Simulation summary

| compound | symmetry | case | theory | remark | result |
|---|---|---|---|---|---|
| Nb3Ru | P4/mmm, no. 123 | substitutional Sc impurity at the Nb site (ScNb) (next to 8 Nb), substitution level 1/24 | DFT-r2SCAN | - | a-axis lattice constant 4.562 Å; length of lattice vector c 3.222 Å; ⟨d⟩ from the doped site to its 8 NNs 2.833 Å; ΔV_atom/V_atom 0.361 % |
| Sr3As2 | P-3m1, no. 164 | (0001) face, 6.7 Å thin film | WC | - | electron affinity (EA) 1.02 eV |
| La4AuBr5 | C2/m, no. 12 | (010) face, 4.1 Å thin film | DFT-r2SCAN | - | electron affinity (EA) 2.69 eV |
| Zr3IrN | Cmcm | - | SG4 | - | density of states within about 0.4 eV of the Fermi energy 0.610 states/eV per atom |
| Sr4Ga3Ge | Pmm2, no. 25 | substitutional Ca impurity at the Sr site (CaSr) (next to 5 Ga and 2 Ge), substitution level 1/16 | vdW-DF2 | - | density of states within about 0.4 eV of the Fermi energy 0.736 states/eV per atom |
| Cd3Hg2S3Se2 | C2 | (100) surface, 14.1 Å film | DFT (LDA) | - | electron affinity (EA) 5.31 eV |
| HgZn3Se4 | P3m1 | (11-20) surface, 10.1 Å film | r2SCAN+SOC | doubtful: it includes the strain energy of another functional's geometry | specific surface energy 0.26 J m-2 |
| RbLi2F3 | I4/mmm | (100) surface, 7.7 Å film | WC | doubtful: it includes the strain energy of another functional's geometry | specific surface energy 0.40 J m-2 |
| Ag2TeI4 | I4/m | (101) surface, 11.0 Å film | DFT-PBEsol | - | electron affinity (EA) 3.99 eV |
| RbBeI3 | C2/m, no. 12 | substitutional Te impurity at the I site (TeI) (3-fold site), substitution level 1/18 | r2SCAN+D3(BJ)-ATM | doubtful: it includes the strain energy of another functional's geometry | energy of substitution 1.88 eV |
| A15 Nb3Si | Pm-3n, no. 223 | substitutional Pb impurity at the Si site (PbSi), substitution level 1/16 | DFT-r2SCAN | - | a-axis lattice constant 5.115 Å; ⟨d⟩ from the doped site to its 12 NNs 2.969 Å; ΔV_atom/V_atom 1.045 % |
| Nb2WSi6 | C222, no. 21 | - | AM05 | - | theoretical band gap 0.00 eV |
| breyite (CaSiO3) | P-1 | Se substituting for O (site 1 of 9), 1 in 36 | DD-RSH-CAM | - | theoretical maximum gap around the Fermi energy 7.047 eV; theoretical occupied-unoccupied gap 7.047 eV |
| Sr2InSn | P2_1/m, no. 11 | substitutional La impurity at the Sr site (LaSr) (next to 4 In and 3 Sn), substitution level 1/16 | DFT-HSE06 | - | density of states within about 0.4 eV of the Fermi energy 0.402 states/eV per atom |
| Cd2HgS2Se | Imm2, no. 44 | (010) face, 6.3 Å thin film | HSEsol | - | theoretical lowest direct bandgap 1.996 eV |
| ZrCoSi | P2_1/m, no. 11 | substitutional As impurity at the Si site (AsSi) (next to 3 Co and 6 Zr), substitution level 1/12 | DFT-PBEsol | - | energy of substitution -0.39 eV |
| In2Al5As7 | R3m, no. 160 | substitutional Pb impurity at the In site (PbIn) (site 1 of 2), substitution level 1/6 | DFT-PBEsol | doubtful: it relaxed to a cell whose proportions differ from the given one's by over 8% | energy of substitution 1.43 eV |
| AgAl3 | P4/nmm, no. 129 | (100) face, 8.6 Å thin film | DFT (LDA) | - | workfunction 4.29 eV |
| RhPt2CuAl8 | P422, no. 89 | substitutional Ag impurity at the Pt site (AgPt) (next to 8 Al and 2 Cu), substitution level 1/4 | DFT-r2SCAN | - | energy of substitution 2.72 eV |
| BiFeAl2O6 | R3 | neutral O vacancy (4-fold site), 40-atom cell | DD-RSH-CAM | not the ground state; doubtful | theoretical maximum gap around the Fermi energy 1.963 eV |
| Ta4Rh5 | - | (100) thin film, approximately 8 Å thick, {110} in cubic notation, with cobalt replacing the outermost rhodium | DFT-r2SCAN | doubtful | magnetic moment per atom 0.45 Bohr magnetons per atom |
| Sr2SnP2 | Cmc2_1, no. 36 | - | PET-OMat-S (machine-learned potential) | - | cell volume per atom 28.1 Å³ per atom |
| MgTi | P4/nmm, no. 129 | (101) face, 8.2 Å thin film | DFT-PBEsol | - | workfunction 3.64 eV |
| Ta2Ru3IrAl2 | P4mm, no. 99 | (110) face, 10.8 Å thin film | DFT-PBEsol | - | specific surface energy 2.29 J m-2 |
| TlPO3 | P2_1/c, no. 14 | (001) face, 12.1 Å thin film | DFT-PBEsol | - | theoretical lowest direct bandgap 4.232 eV |
| Li2ZrCoCu2Al3 | Amm2 | - | r2SCAN+rVV10 | - | density of states within about 0.4 eV of the Fermi energy 0.511 states/eV per atom |
| Cs2PtF6 | P-3m1, no. 164 | (11-20) face, 6.2 Å thin film | DFT-HSE06 | - | ionization potential (IP) 7.22 eV |
| FeBi2 | I4/mcm | (101) surface, 10.9 Å film | WC | - | magnetic moment per atom 0.81 Bohr magnetons per atom |
| MgBePb2As4 | I-4, no. 82 | - | DFT-HSE06 | - | ΔEf -0.15 eV per atom |
| BeZn3Te4 | I-42m, no. 121 | (100) face, 8.9 Å thin film | DFT-HSE06 | - | theoretical lowest direct bandgap 1.716 eV |
| Hf3Ti2W | Cmmm, no. 65 | - | DFT-HSE06 | doubtful: the cell and its end members may not have kept one structure | formation energy referenced to the Cmmm phases of Ti5W and Hf5W 63.72 meV/atom |
| IrCu8 | I4/mmm | (100) surface, 7.6 Å film | vdW-DF2 | - | specific surface energy 1.35 J m-2 |